orthorhombic Pb2AlNbO6 (space group Pmm2); DFT-r2SCAN; E_f -2.40 eV per atom
HfTi2Se6 (space group R-3); r²SCAN+D3(BJ)-ATM; E_f -1.38 eV per atom
trigonal Nb4CN (space group P-3m1); BEEF-vdW; E_f -0.66 eV per atom
tetragonal NbCoGe (space group P4/nmm); AM05 (remark: doubtful: it includes the strain energy of another functional's geometry); E_f -0.52 eV per atom
monoclinic VZnBr4 (space group C2/m); r²SCAN+rVV10 (remark: not the ground state; doubtful: it includes the strain energy of another functional's geometry); E_f -1.34 eV per atom
SrMgZn2Al2 (space group P-3m1); GAM (remark: doubtful: it relaxed to a cell whose proportions differ from the given one's by over 8%); E_f 0.18 eV per atom
tetragonal ZrSi2C3 (space group I-4m2); DFT-r2SCAN; E_f -0.13 eV per atom
cristobalite-type GeO2 (space group P4_12_12); SevenNet-0 (machine-learned potential); E_f -1.66 eV per atom [measured: GeO2 (phase not stated): formation enthalpy = -538 kJ/mol, or -1.86 eV/atom (298 K)]
Hg6S5Se (space group C2/m); DFT-PBEsol; E_f -0.08 eV per atom
monoclinic Ca2ZnIn3 (space group Cm); AM05 (remark: doubtful: it includes the strain energy of another functional's geometry); E_f -0.41 eV per atom
monoclinic In4Se3S2 (space group C2/m); DFT-r2SCAN; E_f -0.64 eV per atom
trigonal BaSrZn2Ge2 (space group P-3m1); DFT-HSE06 (remark: doubtful: it includes the strain energy of another functional's geometry); E_f -0.56 eV per atom